Computed values

PBEsol predicts that the clean RuO2(110) surface with an adsorbed Au_2 cluster (lowest heaped or upright form) (remark: the slab's magnetism may be an artefact) has a shortest Au-Au distance within the cluster of 2.46 Å, a shortest distance to a surface O atom of 2.16 Å, a net Bader charge on the cluster of 0.07 e, a net Hirshfeld spin moment on the cluster of 0.0 μB and an adhesion energy against the free cluster frozen in this shape (positive if bound) of 1.40 eV.